Simulation summary

At the transition-state theory with Eckart tunneling on r2SCAN-D4//ωB97X-D3(BJ) level, the gas-phase reaction MoOF4 + SiCl(OSiH3)3 → MoOClF3 + SiF(OSiH3)3 (second reactant: a molecular model of a chloride; surface modeled: silica) (remark: not checked against measurements) shows a log10 of the rate constant in cm³ molecule⁻¹ s⁻¹ (100 °C, high-pressure limit) of -25.0, a log10 of the rate constant in cm³ molecule⁻¹ s⁻¹ (200 °C, high-pressure limit) of -23.0, a log10 of the rate constant in cm³ molecule⁻¹ s⁻¹ (300 °C, high-pressure limit) of -21.7 and a log10 of the rate constant in cm³ molecule⁻¹ s⁻¹ (400 °C, high-pressure limit) of -20.8.
According to HSE06 ΔSCF on r2SCAN+rVV10 geometries, a Si atom (in Cl5Si2; bonded to 3 Cl and Si) of the adsorbed product of the step S-H* + Si2Cl6 → S-Si(SiCl3)Cl2* + HCl (SiCl3 = trichlorosilyl) on zinc-blende ZnS(110), with one H2S for each top Zn, a third of them split into SH and H (coverage 0.82 per nm²) (remark: its lab check passed, but had no case like this; the surface is metastable, as it has a lower form; the product may have lower forms) has a core-level Si 2p3/2 binding energy (from the vacuum level of the adsorbate-free surface, calibrated to one measured line) of 107.86 eV.
According to HSE06 (partly with r2SCAN force constants) + T-matrix and Boltzmann transport, W on Ga's site in α-Ga2O3 (space group R-3c) (charge +3, no free-carrier scattering, 1e20 defects/cm³) (remark: the same calculation in r2SCAN missed its lab check on dopants that give free carriers; the defect's scattering is probably a little low) has a mean phonon-defect scattering rate (1.5 THz) of 6.8 ns⁻¹, a mean phonon-defect scattering rate (2 THz) of 40 ns⁻¹, a mean phonon-defect scattering rate (3 THz) of 200 ns⁻¹, a mean phonon-defect scattering rate (4 THz) of 130 ns⁻¹, a mean phonon-defect scattering rate (6 THz) of 150 ns⁻¹ and a mean phonon-defect scattering rate (8 THz) of 160 ns⁻¹.
According to RPBE, the O–vacancy complex (Oᵢ–V(Zr)) in orthorhombic ZrAl (space group Cmcm) (remark: not checked against measurements; a lower pair with a displaced host atom isn't counted; only metastable, as the same atoms are lower as a pair) has a formation energy relative to that of O's most stable site (extreme Zr-rich limit, where a native defect costs no energy) of 3.30 eV, a formation energy relative to that of O's most stable site (extreme Al-rich limit, where a native defect costs no energy) of 2.12 eV and a formation energy relative to that of O's most stable site (chemical potentials midway between their two extremes) of 2.71 eV.
At the harmonic transition-state theory on RPBE//rev-vdW-DF2 level, chd* → cyclo[CH₂CHCHCHCHCH]* + H* on Ru(0001) with 5.9 CH₃ nm⁻² preadsorbed (1.02 nm² cell, chd: 1,3-cyclohexadiene) (remark: may be too fast, as any rise to the separated fragments isn't counted; the reactant is unbound in this method, so this means little) shows a log10 of the forward rate constant in s⁻¹ (200 °C) of 10.3, a log10 of the forward rate constant in s⁻¹ (300 °C) of 10.9 and a log10 of the forward rate constant in s⁻¹ (400 °C) of 11.2.
According to PBEsol on HSE06 geometries, La on Al's site next to Mg on Al's site in α-Al2O3 (space group R-3c) (charge 0, spin 1/2, about C1 symmetry, nucleus: Al with 6 O at 1.85 to 1.97 Å, 1.86 Å from the atom with the most spin) has a quadrupole coupling eQVzz/h of ²⁷Al of 2.37 MHz and a net spin on the atom (in its Voronoi cell) of -0.003 electrons.
According to HISS, a vacancy of Si next to interstitial H in alpha-quartz SiO2 (space group P3221) (net spin 1 μB at charge -2 and 0 μB at charge -3, in a metastable form at charge -3) (remark: one charge is never the lowest (negative U); an unsure charge correction; such values missed their lab check) has a vertical photoionization energy (electron release from charge -3) of 4.43 eV and a vertical emission energy if radiative (hole capture at charge -3) of 4.54 eV.
According to r2SCAN molecular dynamics, the recoil ejection of Cl from the surface of initially adsorbate-free Al(111) slab with Cl added at an areal density of 3.6 nm⁻² (outermost Cl atom with 1 Cl-Al bond to the surface, 4.139 eV recoil along the outward surface normal, 0.83 nm² cell, 0 K, single trajectory) has a gain in potential energy (at 12.92 fs) of 0.79 eV, a gain in potential energy (at 24.31 fs) of 1.49 eV, a gain in potential energy (at 41.51 fs) of 2.05 eV, a gain in potential energy (at 88.75 fs) of 2.81 eV and a gain in potential energy (at 120.57 fs) of 2.98 eV.
According to r2SCAN+rVV10, zinc-blende-type GaN alloyed with Mg and Ta at cation fractions of 8.33% and 4.17%, respectively (relaxed lattice parameters and positions (zero stress), one Ga₄₂Mg₄Ta₂N₄₈ SQS, no configurational averaging) (remark: not checked against measurements) has a lattice constant a of 4.522 Å.
At the rev-vdW-DF2 level, solid Li2(diglyme)(hfac)2(H2O) (molecular crystal, space group P-1, 2 formula units per primitive cell, an ordered model of a disordered crystal) (remark: this method missed its lab check on differences between like compounds; melting and decomposition are ignored; this method overstates metal-organics' vapor pressures, on average over tenfold; a very soft mode may overstate the entropy and pressure; this functional's sublimation energies depend on the pseudopotentials) shows a log10 of the vapor pressure in Pa (25 °C) of -8.5, a log10 of the vapor pressure in Pa (150 °C) of 0.2, a log10 of the vapor pressure in Pa (200 °C) of 2.4, a log10 of the vapor pressure in Pa (250 °C) of 4.1 and a sublimation temperature at a vapor pressure of 1 Torr of 467 K.
At the DD-RSH-CAM level, a Fe-on-La substitution (Fe(La)) in hexagonal La₂O₃ (remark: a further charge may be stable; this method missed its lab check) shows a highest stable charge of 3 e and a lowest stable charge of -3 e.
According to LAK on r2SCAN geometries, 1.4×10²¹ cm⁻³ C-doped InAlP₂ (P-4m2 host, In-site dopant fraction 12.5%) (ordered alloy host, neutral periodic dopants, undoped r2SCAN lattice kept, Wyckoff site symmetry m, no SOC) (remark: not checked against measurements; another form is close in energy, and other methods may prefer it) has a computed mean energy of the lowest minority-spin impurity band in the gap (above the valence band edge) of 1.58 eV, a computed bottom of the lowest minority-spin impurity band in the gap (above the valence band edge) of 1.31 eV, a computed top of the lowest minority-spin impurity band in the gap (above the valence band edge) of 1.68 eV, a filling of the lowest minority-spin impurity band in the gap of 0.0 %, a share on C of the lowest minority-spin impurity band in the gap of 36 % and a share on C's neighbors of the lowest minority-spin impurity band in the gap of 22 %.
At the r2SCAN on HSE06 geometries level, Ag on Zn's site next to a vacancy of O in wurtzite ZnO (space group P63mc) (charge +2, spin 1/2, about Cs symmetry, nucleus: Ag with 3 O at 2.04 to 2.13 Å, part of the defect and with the most spin) shows a net spin on the atom (in its Voronoi cell) of 0.342 electrons.
According to r2SCAN meta-GGA, Ta on Si's site at the Frank partial of interstitial type in cubic Si (space group Fd3̄m) (Burgers vector 1/3⟨111⟩, line along ⟨110⟩, fault plane (111), core structure: 5/7 ring, with every atom fourfold, one defect per 15.4 Å of line) has a distance from Ta to its nearest atom (at the core, charge 0) of 2.43 Å, a Löwdin charge of Ta (at the core, charge 0) of 0.50 e, a Hirshfeld moment of Ta (at the core, charge 0) of 0.58 μB, a distance of its best site from the core's centre (charge 0) of 2.6 Å and an excess Voronoi volume of its best site in the clean core (charge 0) of 4.7 %.
According to RPBE, a single adatom of Nb at a step of type A (square microfacet) on Co(0001) (remark: the same calculation in r2SCAN+rVV10 missed its lab check on metal adatoms) has an adsorption energy at the step's foot, from the free atom (negative if bound) of -5.967 eV.
According to r2SCAN+rVV10, a single adatom of Rh at a step of type A (square microfacet) on Os(0001) has an energy at the step's foot relative to the terrace of -1.382 eV.
At the HSE06 hybrid DFT level, a near-interface V_O for SiO₂ on polar 4H-SiC faces, model 3 (3.2 Å into a-SiO₂ from interface 1, SiO₂/4H-SiC(0001) (Si face), 2 Si neighbors) (remark: one site in one model; a metastable level; this method missed its lab check) shows a transition level above valence band of 4H-SiC (+2/+1) of 0.74 eV, a transition level below conduction band of 4H-SiC (+2/+1) of 2.39 eV, a transition level above valence band of amorphous SiO2 (+2/+1) of 3.36 eV and a transition level below conduction band of amorphous SiO2 (+2/+1) of 4.12 eV.
At the r2SCAN ΔSCF on HSE06 geometries level, an O atom (bonded to 2 Si at 1.64 to 1.65 Å with an angle of 137°; 2.6 Å from the defect's centre; 0.2 Å into the Si0.75Ge0.25 from the Si0.75Ge0.25/SiO2 interface at the channel's lower face) at interstitial H (charge +1; 1.4 Å into the amorphous SiO2 from the Si0.75Ge0.25/SiO2 interface at the channel's lower face) in a stack of HfO₂/SiO₂/Si₀.₇₅Ge₀.₂₅(001) (channel strained to Si) (remark: atoms' shifts narrowly missed their lab check; one small model of the interface; the alloy is an ordered stand-in; not converged with the cell's size; includes this model's interface dipole) shows a core-level O 1s binding-energy shift (relative to the mean line inside the amorphous SiO2 on the channel's upper face without the defect) of -1.07 eV.
At the RPBE//rev-vdW-DF2 level, NO adsorbed on Mo(110) precovered with 1.1 PhMe per nm² (cell cross-section 1.75 nm^2) (remark: the same calculation in rev-vdW-DF2 missed its lab check on clean surfaces) shows an adsorption energy (negative if bound) of -2.97 eV.
At the HSE06+rVV10 on r2SCAN+rVV10 geometries level, single Sr atom on freestanding monolayer 1H-MoSe₂ with a V_Mo defect (remark: the same calculation in r2SCAN+rVV10 missed its lab check) shows a binding energy (at its deepest site, against the free atom, positive if bound) of 5.42 eV, an energy relative to the free atom (at the transition state for passing through) of -3.71 eV, an energy relative to an adatom on the pristine sheet (at its deepest site) of -4.12 eV and an energy relative to an adatom on the pristine sheet (at the transition state for passing through) of -2.40 eV.
At the TASK on r2SCAN geometries level, B-doped InGaZnO₄ (R3m, 11.1% of In sites substituted, 1.4×10²¹ cm⁻³) (non-SOC calculation, crystal with distinct Ga and Zn layers, ordered array of charge-neutral dopants, local symmetry C_s, undoped lattice constants from r2SCAN) (remark: the same calculation in HSE06 missed its lab check; another form is close in energy, and other methods may prefer it) shows a computed change in the band gap on doping (between the host-like band edges) of -0.050 eV.
According to PBE0-D3(BJ)//ωB97X-D3(BJ), the product complex of the gas-phase ligand exchange PtF6 + SiH2Cl2 → PtHF5 + SiHCl2F (triplet) (remark: not checked against measurements; strong spin-orbit coupling is left out) has an enthalpy at 298 K relative to the separated reactants of -224.8 kJ/mol.
According to PBEsol on HSE06 geometries, the F–vacancy complex (F(O)–V(O)) in orthorhombic HfO₂ (space group Pca2₁) (0 charge state, spin-1/2, at O sites with 3 and 4 Hf neighbors at average distances of 2.10 and 2.18 Å respectively, near-C1 symmetry) (remark: the electron may be partly the host's own) has a net spin on all the F atoms of 0.05 electrons, a net spin on all the Hf atoms of 0.68 electrons and a net spin on all the O atoms of 0.27 electrons.
At the ωB97M(2) with measured sublimation enthalpies and rev-vdW-DF2's formation energy of the solid level, the reaction NbCp(CO)4(g) + 4 SiH3Cl(g) → NbSi2(s) + 2 SiH2Cl2(g) + 5/3 CH3CCH(g) + 4 CO(g) + 19/6 H2(g) (remark: the same calculation in ωB97M-V missed its lab check) shows a reaction enthalpy at 298 K of 2.25 eV.
At the RPBE on rescaled r2SCAN geometries level, a free-standing 0.57 nm thick (001) film of tetragonal TaP (space group I4₁md) (4 atomic planes, different top and bottom terminations (top: Ta), ordered array of 9 Cl adatoms per nm² on the upper surface, at 300 K, current flow in the poorer-conducting in-plane ⟨100⟩ direction) (remark: not checked against measurements) shows a ballistic conductance per width of 2.78 G₀/nm, a ballistic conductance per cross-sectional area of 0.375 ×10¹⁵ S/m², a ratio to the bulk's ballistic conductance per area of 7.44 and a ratio to the bulk's conductivity (at the same constant relaxation time) of 4.03.
At the PBEsol on r2SCAN geometries level, interstitial H (1.3 Å outside the electrode's outer plane; nearest its centre are H at 0.0 Å, W at 1.9 Å and W at 1.9 Å) in a stack of monoclinic HfO₂(010) film with W(110) top and bottom electrodes and 5.6 × 10¹⁴ cm⁻² of extra oxygen (remark: atoms' shifts narrowly missed their lab check; one small model of the interface) shows an initial-state W 4f binding-energy shift caused by the defect (one atom 1.9 Å from the defect's centre, the lower in value of 2 sorts there) of 0.10 eV, an initial-state W 4f binding-energy shift caused by the defect (one atom 1.9 Å from the defect's centre, the higher in value of 2 sorts there) of 0.22 eV, an initial-state Hf 4f binding-energy shift caused by the defect (one atom 2.2 Å from the defect's centre) of 0.19 eV, an initial-state O 1s binding-energy shift caused by the defect (one atom 2.3 Å from the defect's centre) of -0.04 eV, an initial-state O 1s binding-energy shift caused by the defect (one atom 2.4 Å from the defect's centre) of 0.33 eV and an initial-state O 1s binding-energy shift caused by the defect (one atom 2.6 Å from the defect's centre) of 0.12 eV.
At the rev-vdW-DF2 level, the band of the symmetric C-H stretch of CH3 bonded to Si (3 modes per cell) at the reacting site after the step SiHMe3 → SiMe3* + H* on adsorbate-free Ir(111) (supercell cross-section 1.0 nm²) (remark: such values missed their lab check in r2SCAN+rVV10; the product may have lower forms) shows a harmonic wavenumber (intensity-weighted mean) of 2899 cm-1.
According to RPBE//r2SCAN+rVV10, the reaction ZrH2* + F* + H2(g) → ZrH3* + HF(g) at the added Zr atom (originally bonded to 6 F) on (100) surface of β-ZrF₄ with one ZrF₄ unit added (1.54 nm^2 surface supercell) (remark: not checked against measurements) has a reaction energy of the ligand's uptake of 1.65 eV.
According to r2SCAN on HSE06 geometries, the S–H complex (S(N)–Hᵢ) in c-BN (charge +1, spin 1/2, about Cs symmetry, nucleus: N with 4 B at 1.53 to 1.57 Å, 3.6 Å from the atom with the most spin, mean of 2 alike) (remark: this charge is never the stable one) has a quadrupole coupling eQVzz/h of ¹⁴N of -0.28 MHz and a net spin on the atom (in its Voronoi cell) of 0.010 electrons.
According to HSE06 hybrid DFT, the Li–Sc complex (Li(Ga)–Sc(Ga)) in GaN (charge 0, spin 1, about Cs symmetry, nucleus: Ga with 4 N at 1.89 to 1.97 Å, 3.29 Å from the atom with the most spin, mean of 2 alike) (remark: the isotropic part lacks core polarization) has a principal ⁶⁹Ga hyperfine value (smallest in size) of -7.62 MHz, a principal ⁶⁹Ga hyperfine value (middle in size) of -8.47 MHz and a principal ⁶⁹Ga hyperfine value (largest in size) of -8.98 MHz.
At the TASK on r2SCAN geometries level, GaAlAs2 (P-4m2) with Be on 12.5% of the Al sites (1.4×10²¹ cm⁻³) (ordered alloy, periodic array of neutral dopants, at the undoped r2SCAN lattice, no spin-orbit coupling) (remark: not checked against measurements) shows an energy of the conduction valley at Γ relative to the band edge (undoped host) of 0.159 eV, a change on doping in the energy of the conduction valley at Γ relative to the band edge of 0.012 eV, an energy of the conduction valley at 0.94 of the way from Γ to M relative to the band edge (undoped host) of 0.352 eV and a change on doping in the energy of the conduction valley at 0.94 of the way from Γ to M relative to the band edge of 0.025 eV.
According to r2SCAN on HSE06 geometries, the O–Si complex (O(N)–Si(Al)) in AlN (charge +1, spin 1/2, about Cs symmetry, nucleus: N with 1 Si at 1.78 Å and 3 Al at 1.91 to 1.95 Å, 1.78 Å from the atom with the most spin) (remark: this charge is never the stable one) has a quadrupole coupling eQVzz/h of ¹⁴N of 0.94 MHz and a net spin on the atom (in its Voronoi cell) of 0.079 electrons.